DFT results

| Formula | Space group | Functional | Formation energy [eV/atom] |
|---|---|---|---|
| B20 CoGe | - | r2SCAN | -0.02 |
| Na2Cd3Cl8 | R-3m | r2SCAN | -1.60 |